HSE06 run on monoclinic hafnia, Ca–Li defect pair (Ca_Hf–Li_i), charge 0, spin 1/2, about C1 symmetry, nucleus: Hf with 7 O at 2.07 to 2.17 Å, 2.07 Å from the atom with the most spin (remark: this charge is never the stable one; the isotropic part lacks core polarization) finished: isotropic hyperfine coupling constant of ¹⁷⁷Hf = -22.1 MHz, axial part (A∥ − A_iso)/2 of the ¹⁷⁷Hf hyperfine tensor = 0.88 MHz